Computed values

* O monovacancy close to the am-Al<sub>2</sub>O<sub>3</sub>/beta-Ga<sub>2</sub>O<sub>3</sub>(-201) heterointerface, 1.0 Å into the amorphous Al2O3 from interface 2, total charge 0, reaction: the O vacancy + H2 → 2 H on its cations: RPBE (remark: one path at one site in one model; not checked against measurements) barrier for the forward reaction 0.98 eV, barrier height for the reverse reaction 2.52 eV, energy change of the reaction (products minus reactants) -1.55 eV
* OsSi (space group Pm-3m, no. 221), free-standing wire, 1.18 nm across and running along [110],, 36 atoms per repeat, as Os18Si18: RPBE on rescaled r²SCAN geometries (remark: not checked against measurements) energy per atom relative to the bulk crystal at 0 K 0.593 eV per atom, surface excess energy based on nominal area at 0 K 2.17 J m⁻²